compound & case & method & remark & ⁹³Nb HFC principal value (smallest in magnitude) [MHz] & intermediate-magnitude ⁹³Nb A-tensor eigenvalue [MHz] & ⁹³Nb HFC principal value (largest in magnitude) [MHz] & A_iso,core(⁹³Nb) [MHz] \\
\hline
m-zirconium oxide & C_O–Nb_Zr complex, charge 0, spin 1/2, on the O site with 4 Zr at a mean 2.21 Å, about C1 symmetry, nucleus: Nb with 6 O at 1.94 to 2.33 Å and 1 C at 2.01 Å, part of the defect, 2.01 Å from the atom with the most spin & HSE06 & transition-metal guests' couplings missed their lab check; this charge is never the stable one & -25.1 & -38.1 & -43.1 & 1.23 \\